| crystal | space group | case | theory | remark | formation energy [eV/atom] | measured |
|---|---|---|---|---|---|---|
| CGe3Si6 | R3m | - | r²SCAN | - | 0.22 | - |
| C8H4Cr2S8P2 | Cmce | - | mBEEF | doubtful: it includes the strain energy of another functional's geometry | 0.41 | - |
| Sb3Sc3TeY | Immm | Immm atomic arrangement with 50% mixed pairs | PET-OMat-S (machine-learned potential) | - | -1.04 | - |
| CoGe | P6_3/mmc | P63/mmc symmetry prior to optimization | r²SCAN | - | -0.01 | - |
| ordered Hf2Fe2CoRhAl0.5In1.5 | Fmm2 | - | HSE | - | -0.20 | - |
| ordered Sr2InAu3Sn1.5Ge2.5 | Fmm2 | - | HSE | - | -0.48 | - |
| Co3Rh | Imm2 | - | MS-B86bl | doubtful: it includes the strain energy of another functional's geometry | 0.03 | - |
| ReV | P2_1/m | - | r²SCAN | - | -0.34 | - |
| RbAg3Br6 | Cmmm | - | PET-MAD-S 1.6 (machine-learned potential) | - | -0.80 | - |
| Al2GeO6Zn | P4/mmm | - | GGA-PBEsol | - | -1.02 | - |
| Be8HfSc3 | Fmmm | - | r2SCAN-L | doubtful: it includes the strain energy of another functional's geometry | -0.11 | - |
| N8Ta5V3 | Amm2 | - | MACE-MPA-0 (machine-learned potential) | - | -1.05 | - |
| Co2NiPd | P3m1 | - | PET-OMat-S (machine-learned potential) | - | 0.06 | - |
| Au5BiCu4 | P3m1 | - | r2SCAN+SOC | doubtful: it includes the strain energy of another functional's geometry | 0.07 | - |
| Au4Pb | I4/mmm | - | HSE | doubtful: it includes the strain energy of another functional's geometry | 0.23 | - |
| CdTe3Zn2 | Cmc2_1 | - | MACE-MPA-0+D3(BJ) (machine-learned potential) | - | -0.37 | - |
| CoMn3Sn2V2 | R3m | - | r2SCAN+rVV10 | - | 0.05 | - |
| GaMgPd6 | P4/mmm | - | PET-OMAD-S (machine-learned potential) | - | -0.47 | - |
| CsCl-type InLa | Pm-3m | - | r²SCAN | - | -0.65 | - |
| MoO4Zn2 | C2/c | - | r²SCAN | - | -1.68 | - |
| As2Hf6Pb | P3 | - | r²SCAN | - | -0.55 | - |
| Mo2S4Ta | C2/m | - | r²SCAN | - | -0.84 | - |
| Hf4NbN4 | I4/m | - | r2SCAN+SOC | - | -1.65 | - |
| Hf2In2MnS6 | C2/m | - | MACE-MPA-0 (machine-learned potential) | - | -1.05 | - |
| GeTaV | I4/mmm | - | MS2 | doubtful: it includes the strain energy of another functional's geometry | -0.16 | - |
| sinoite (N2OSi2) | - | - | GGA-PBEsol | - | -1.77 | formation enthalpy -887.5 kJ/mol (sinoite, 298.15 K) |
| CsKSb3 | Fmmm | - | LDA | doubtful: it includes the strain energy of another functional's geometry | -0.32 | - |
| W3Sn | Pm-3n | - | r²SCAN | - | 0.39 | - |
| PtCu2Al | P4/mmm | - | LAK | doubtful: it includes the strain energy of another functional's geometry | -0.48 | - |
| Hg5Pt3 | Cmmm | - | r²SCAN | doubtful | 0.11 | - |
| GeInPu2 | P4/mmm | - | r²SCAN | not the ground state | -0.55 | - |
| MoS8Ti2V | Pmm2 | - | rev-vdW-DF2 | - | -1.16 | - |